Simulation summary

compound; symmetry; functional; remark; ω_max(Γ) [cm^-1]
tetragonal CuMgO2; P4/mmm; BLYP; without LO-TO splitting; 667